Calculations on scandium monocarbide (ScC) (space group Pnma) with DFT-r2SCAN yield a V/N of 12.4 Å^3/atom.